Simulation summary

tetragonal CdLiRbTe2 (I-4m2, No. 119)
functional: revM11
calculated energy gap: 6.21 eV

Sr4Au2N (I4/mmm)
functional: HISS
calculated energy gap: 0.00 eV

triclinic O12Pb3Sr4Zr (P-1, No. 2), under biaxial strain of +1.6% in the (010) plane
functional: DFT-HSE06
calculated energy gap: 2.14 eV

tetragonal CoFeNi2 (P4/mmm, No. 123), under biaxial strain of +2% in the (001) plane
functional: DFT-PBEsol
calculated energy gap: 0.00 eV

MoSi2-type AlAu2, under biaxial strain of -1% in the (001) plane
functional: DFT-HSE06
calculated energy gap: 0.00 eV
experimental value: unstrained AlAu2 (phase not stated): band gap 0 eV (metallic, no gap)

rhombohedral As2Ga4PSb (R3m, No. 160)
functional: HSEsol+SOC
remark: doubtful: the gap is so narrow that the bands may be crossed or inverted
calculated energy gap: 0.09 eV

tetragonal BiIn2Ni4SbTi4 (I-4, No. 82), under biaxial strain of -1% in the (001) plane
functional: DFT-PBEsol
calculated energy gap: 0.41 eV

rhombohedral Ca2Cl6CsNa (R3, No. 146)
functional: DFT-HSE06
calculated energy gap: 6.56 eV

hexagonal aluminum nitride (P63/mmc, No. 194)
functional: DFT-r2SCAN
calculated energy gap: 5.69 eV
experimental value: AlN (wurtzite, P63mc): band gap 6.2 eV (300 K, direct)

trigonal AsBaIrO6 (P312, No. 149)
functional: HISS
calculated energy gap: 2.53 eV

monoclinic BiSc4Te4 (C2/m, No. 12)
functional: OFR2
calculated energy gap: 0.00 eV

rhombohedral Mg3Se7Zn4 (R3, No. 146)
functional: DFT-HSE06
calculated energy gap: 2.86 eV